[GGA-PBE] NaCl-type lithium hydride: average high-frequency dielectric constant = 4.422 [lab value: electronic permittivity = 3.61]
[GGA-PBEsol] ScGaN2 (P4/mmm): D(E) averaged from about 0.4 eV below to about 0.4 eV above E_F = 0.033 states/eV per atom
[PET-OMat-S (machine-learned potential)] intermetallic Fe₂PtPd (P4/mmm): lowest zone-center optical phonon frequency (negative if imaginary) = 85.89 1/cm
[DFT-LDA] intermetallic Ni₃Sn₄ (C2/m): D(E) averaged from about 0.2 eV below to about 0.2 eV above E_F = 0.424 states/eV per atom
[PBE+U] cobalt fluoride (CoF₂) (P4₂/mnm), (001) surface, t_film = 4.8 Å (remark: doubtful: it includes the strain energy of another functional's geometry): surface energy = 1.01 J m-2
[GGA-PBEsol] Hf₂N₂S (112̄0) surface (P6₃/mmc), t_film = 5.3 Å: calculated energy gap = 1.37 eV
[DFT-LDA] intermetallic La₃Al₁₁ (C2/m), Zn(Al) (12-fold site), substituted fraction x = 1/22: D(E) averaged from about 0.4 eV below to about 0.4 eV above E_F = 0.324 states/eV per atom
[GGA-PBEsol] rock-salt TiN (Fm-3m), (001) surface, 16.8 Å film: surface energy = 1.52 J m-2
[TPSS] SnGe5Si2 (R3m), neutral Ge vacancy (site 4 of 5), 32-atom cell, from the pure elements (remark: doubtful: it includes the strain energy of another functional's geometry): energy of formation = 2.46 eV
[HSE06@PBE] indium disilicate (In₂Si₂O₇) (C2/m), (110) surface, t_film = 10.5 Å: calculated direct band gap = 4.104 eV
[HSE06@PBE] YAlO3 (R-3c), (11-20) surface, 10.6 Å film: calculated energy gap = 5.63 eV
[GGA-PBEsol] barium zirconium titanium oxide (Ba₃ZrTi₂O₉) (Amm2), P(O) (next to 2 Ti), 11.1% P substitution (remark: doubtful): net μ_spin per cell = 0.059 μ_B, highest spin moment of any atom = 0.018 μ_B
[LAK] In₂SnSiO₇ (Cm) (remark: doubtful): hole eff. mass (directional harmonic avg.) = 2.132 m₀
[PET-OMat-S (machine-learned potential)] GaAl₂As₂Sb (P3m1), neutral Vac(Ga), 24-atom supercell, elemental reference states: energy of formation = 2.78 eV
[GGA-PBE] ordered Ga₀.₅Al₀.₅B₂N₃ (Cm), neutral Vac(N) (site 6 of 6), 36-atom supercell (remark: doubtful): net μ_spin per cell = 0.333 μ_B, highest spin moment of any atom = 0.030 μ_B
[GGA-PBEsol] strontium cobalt phosphide (SrCo₂P₂) (I4/mmm), (101) surface, t_film = 7.1 Å: workfunction = 4.23 eV